* LaAsO3 (space group P21/m): r²SCAN density 6.13 g/cm³, energy above competing phases -34 meV/atom, cohesive energy 5.73 eV/atom
* In<sub>4</sub>SnSe<sub>4</sub> (space group Pa-3): r²SCAN density 5.52 g/cm³, energy above competing phases -9 meV/atom, cohesive energy 3.17 eV/atom
* AlRu<sub>2</sub>O<sub>6</sub> (space group P4<sub>2</sub>/mnm): r²SCAN density 6.02 g/cm³, energy above competing phases -7 meV/atom, cohesive energy 5.42 eV/atom, states at Fermi level 0.08 per eV per atom
* Li2CuGa2 (space group R-3m): r²SCAN density 5.33 g/cm³, energy above competing phases 36 meV/atom, cohesive energy 2.82 eV/atom, states at Fermi level 0.18 per eV per atom
* ScNbGe (space group P4/nmm): PBEsol density 6.31 g/cm³, energy above competing phases -4 meV/atom, states at Fermi level 1.22 per eV per atom
* lammerite (Cu<sub>3</sub>(AsO<sub>4</sub>)<sub>2</sub>): r²SCAN density 5.24 g/cm³, energy above competing phases -18 meV/atom, cohesive energy 4.17 eV/atom [lab value: density 5.263 g/cm³ (lammerite, X-ray density from cell)]
* LaRh<sub>2</sub>Ge<sub>2</sub> (space group I4/mmm): r²SCAN density 8.71 g/cm³, energy above competing phases -48 meV/atom, cohesive energy 5.48 eV/atom, states at Fermi level 0.49 per eV per atom
* Nb<sub>13</sub>Sn<sub>3</sub> (space group Pmmm), spin-restricted: r²SCAN density 8.74 g/cm³, cohesive energy 6.00 eV/atom, states at Fermi level 0.954 per eV per atom
* Y<sub>2</sub>Mo<sub>3</sub>O<sub>12</sub> (space group Pba2): r2SCAN+U density 3.86 g/cm³, energy above competing phases 8 meV/atom [lab value: Y2Mo3O12 (tetragonal, P-421m): density 4.79 g/cm³]
* CrPt<sub>2</sub> (space group I4/mmm): OFR2 density 17.26 g/cm³, states at Fermi level 0.59 per eV per atom
* double perovskite Ca2CoTaO6: r2SCAN+U density 6.26 g/cm³, energy above competing phases 21 meV/atom
* Zn<sub>5</sub>SeS<sub>4</sub> (space group I-4): r2SCAN+rVV10 density 4.45 g/cm³, energy above competing phases 4 meV/atom, cohesive energy 3.28 eV/atom
* Pd<sub>8</sub>Bi<sub>2</sub>Sb (space group C2/m): r²SCAN density 12.00 g/cm³, energy above competing phases 28 meV/atom, cohesive energy 3.92 eV/atom, states at Fermi level 0.42 per eV per atom
* chalcopyrite ZnSiP<sub>2</sub> (space group I-42d): r2SCAN+rVV10 density 3.44 g/cm³, energy above competing phases -161 meV/atom, cohesive energy 3.80 eV/atom [lab value: density 3.35 g/cm³ (298 K, pycnometry)]
* Tl<sub>4</sub>SiS<sub>4</sub> (space group Cc): r2SCAN+rVV10 density 6.67 g/cm³, energy above competing phases -26 meV/atom, cohesive energy 3.57 eV/atom [lab value: Tl4SiS4 (monoclinic): density 6.59 g/cm³ (calculated from lattice parameters, X-ray)]
* PbZr<sub>15</sub>O<sub>32</sub> (space group P1): PBE0 density 6.12 g/cm³, energy above competing phases 10 meV/atom
* MgInF5 (space group C2/c): r2SCAN+rVV10 density 4.29 g/cm³, energy above competing phases 27 meV/atom, cohesive energy 4.53 eV/atom
* Sr<sub>2</sub>AlWO<sub>6</sub> (space group Fm-3m): r²SCAN density 6.89 g/cm³, energy above competing phases 45 meV/atom, cohesive energy 6.22 eV/atom, states at Fermi level 0.33 per eV per atom
* Y<sub>3</sub>VO<sub>6</sub> (space group Cmc2<sub>1</sub>): r2SCAN+U density 5.13 g/cm³, energy above competing phases 70 meV/atom
* Cr<sub>3</sub>AlC<sub>2</sub> MAX phase: PBEsol density 5.70 g/cm³, energy above competing phases 80 meV/atom, states at Fermi level 0.78 per eV per atom
* Bi<sub>2</sub>Ti<sub>4</sub>O<sub>11</sub> (space group C2/m): r2SCAN+rVV10 density 6.36 g/cm³, energy above competing phases 0 meV/atom, cohesive energy 6.11 eV/atom [lab value: Bi2Ti4O11 (C2/c): density 6.1 g/cm³ (single crystal, pycnometric)]
* RuPS (space group P2<sub>1</sub>/c): r2SCAN+rVV10 density 6.09 g/cm³, energy above competing phases 88 meV/atom, cohesive energy 5.14 eV/atom [lab value: density 6.04 g/cm³ (arsenopyrite type, 298 K, X-ray density)]
* Ba<sub>2</sub>MgSn<sub>6</sub> (space group P-3m1): r²SCAN density 6.13 g/cm³, energy above competing phases 35 meV/atom, cohesive energy 3.29 eV/atom, states at Fermi level 0.40 per eV per atom
* Nb<sub>2</sub>PtTe<sub>7</sub> (space group C2/m): r2SCAN+D4 density 7.59 g/cm³, energy above competing phases 10 meV/atom, states at Fermi level 0.19 per eV per atom